Calculated properties

compound & case & functional & remark & result \\
\hline
Nb in place of one Si atom 3.1 Å below the Si-terminated PtSi(011) surface & axes b < a < c, Nb relaxes off the site & r2SCAN+rVV10 on rescaled rev-vdW-DF2 geometries & the same calculation in rev-vdW-DF2 missed its lab check on pure metals & E_f(Nb_Si) with respect to solid Nb and Si 1.46 eV; energy change on moving the impurity to this site from an equivalent site 5.1 Å below the surface -0.47 eV \\
Sb on W's site in amorphous Ru46W28N26 & mean over sites & RPBE on r2SCAN geometries & not checked against measurements; a learned potential made the glass; only 2 sites gave a value & E_sub with μ_Sb and μ_W set to the bulk elements 2.19 eV \\